DFT results

Crystal & Symmetry & Method & Result \\
\hline
Rh6In2Sn3B2 & P-62m & r²SCAN & Bader partial charge averaged over Rh sites -0.59 e; Bader partial charge averaged over In sites 0.62 e; Bader partial charge averaged over Sn sites 0.70 e; Bader partial charge averaged over B sites 0.10 e \\
Ag15Nb2V3S20 & P-42m & r2SCAN+rVV10 & cell volume per atom 26.3 Å3/atom \\
orthorhombic La$_{2}$RhCu$_{3}$ & Pmm2, no. 25 & r²SCAN & number of 5d electrons per lanthanum atom in filled states 2.2; centre of gravity of the occupied La 5d states with respect to the Fermi energy -2.44 eV; number of 4f electrons per lanthanum atom in filled states 0.2; centre of gravity of the occupied La 4f states with respect to the Fermi energy -2.04 eV; number of 4d electrons per rhodium atom in filled states 8.5; centre of gravity of the occupied Rh 4d states with respect to the Fermi energy -2.25 eV \\
Rb3Na3CdI8 & R-3m & r2SCAN+rVV10 & E$_{f}$ -1.39 eV/atom \\
monoclinic LiY$_{2}$AgTe$_{4}$ & P2/m, no. 10 & r2SCAN+rVV10 & m$_{e}$* (DOS) 0.71 m_e; CB effective density of states at 300 K 1.5e+19 per cm³; spacing of the two lowest CBs 0.04 eV; effective mass (holes) 0.40 m_e; hole DOS effective mass 1.0 m_e; hole effective density of states (Nv) at 300 K 2.6e+19 per cm³ \\
Li3Ag(NO3)4 & R32 & r2SCAN shifted to the HSE06 gap & n$_{⊥c}$ (λ = 589 nm) 1.87; n (E ∥ c, λ = 589 nm) 1.48 \\
orthorhombic Na$_{2}$Ba$_{3}$Pd & Cmmm, no. 65 & r²SCAN & Bader partial charge averaged over Na sites -0.24 e; Bader partial charge averaged over Ba sites 0.76 e; Bader partial charge averaged over Pd sites -1.79 e \\
SrGdF5 & C2/c & r²SCAN & effective mass of holes in the [101] direction 6.3 m_e; hole effective mass at 17° from [10$\bar{1}$] 14 m_e \\
C14H26Cu2N4O10 & P-1 & r2SCAN+rVV10 & number of 2p electrons per nitrogen atom in filled states 3.9; N 2p-band center vs. VBM (occupied states) -6.06 eV; number of 1s electrons per hydrogen atom in filled states 0.5; H 1s-band center vs. VBM (occupied states) -6.22 eV; number of 3d electrons per copper atom in filled states 9.3; Cu 3d-band center vs. VBM (occupied states) -2.17 eV \\
bonattite (CuSO$_{4}$·3H$_{2}$O) & - & r2SCAN+U+rVV10 & magnetic moment 0.07 Bohr magnetons per atom \\
parawollastonite (calcium metasilicate) & P2$_{1}$/c, no. 14 & r²SCAN & number of 3p electrons per silicon atom in filled states 0.9; Si 3p-band center vs. VBM (occupied states) -3.81 eV; number of 2p electrons per oxygen atom in filled states 5.2; O 2p-band center vs. VBM (occupied states) -2.05 eV \\
monoclinic YMg$_{5}$Sn$_{6}$ & C2/m, no. 12 & r²SCAN & ε$_{1}$ at 633 nm -6.5; ε$_{2}$ at 633 nm 22 \\